[transition-state theory on ωB97M-V//r2SCAN+rVV10] OH-terminated α-cristobalite SiO₂(101) (4.9 single silanols/nm²), etch step (*O)3Si(OH) + HF(g) + H2O(g) → (*O)3SiF + H2O(g) + H2O(g) (HF replacing OH, with H2O as the proton's relay), 1.63 nm² cell (remark: r2SCAN+rVV10 missed its lab check on barriers; a lower path may exist): log10 of the first-order rate constant in s⁻¹ for reaction of the adsorbed reactant at 25 °C = -4.9, log10 of the first-order rate constant in s⁻¹ for reaction of the adsorbed reactant at 250 °C = 3.3, log10 of the first-order rate constant in s⁻¹ for reaction of the adsorbed reactant at 600 °C = 7.8